{"compound": "AgAuMg2S4", "space_group": "Cmmm", "method": "DFT-PBEsol", "atomic volume [A^3/atom]": 20.0}
{"compound": "Cd2SeTe3Zn2", "space_group": "P-4m2", "method": "DFT (r2SCAN)", "photon energy at which the absorption coefficient reaches 10 μm⁻¹ [eV]": 2.481, "reflectance at 589 nm [%]": 26.12, "refractive index at 589 nm": 3.079, "k at 589 nm": 0.185, "refractive index at 193 nm": 1.676, "k at 193 nm": 2.124}